compound & symmetry & case & method & remark & maximum zone-center phonon frequency (no LO-TO splitting) [cm^-1] \\
\hline
trigonal SrNiSeO6 & P312 & at a pressure of 4 GPa & SG4 & without LO-TO splitting & 717 \\